DFT results

Compound; Space group; Case; Method; Electrons' deformation potential [eV]
antimony tritelluride (Sb2Te3); No. 164; temperature: 600, bands: hse06, carriers: electrons, doping: 19; strained cells' levels (r2SCAN, without spin-orbit coupling); 3.1
Y3Au3Sb4; No. 220; temperature: 300, bands: hse06, carriers: electrons, doping: 19; strained cells' levels (r2SCAN, without spin-orbit coupling); 1.2
orthorhombic dicalcium stannide; -; temperature: 600, bands: hse06, carriers: electrons, doping: 19; strained cells' levels (r2SCAN, without spin-orbit coupling); 2.3
NbSe2I2; No. 12; temperature: 600, bands: hse06, carriers: electrons, doping: 19; strained cells' levels (r2SCAN, without spin-orbit coupling); 0.6